DFT results

At the HSE06 on r²SCAN geometries level, an O atom (bonded to 4 In at 2.10 to 2.38 Å) in amorphous In-Zn-O with In:Zn = 5:1 (defect-free quenched configuration #1) (remark: such values missed their lab check; a learned potential made the glass) shows a C_Q (e²qQ/h) of ¹⁷O of 2.17 MHz.